DFT results

When an O atom (bonded to 2 In and 1 Zn; 3.87 Å from the defect) at an O vacancy (charge 0; the missing O was bonded to 1 In, 1 Ga and 2 Zn; nearest metals Ga at 1.7 Å, In at 1.8 Å, Zn at 2.5 Å, Zn at 2.6 Å and Ga at 3.4 Å) in a-InGaZnO₄ (cooling rate 270 K/ps) is calculated with r2SCAN (remark: such values missed their lab check; a learned potential made the glass), the ¹⁷O quadrupolar coupling constant C_Q is 5.70 MHz and the electric-field-gradient (EFG) asymmetry η is 0.51.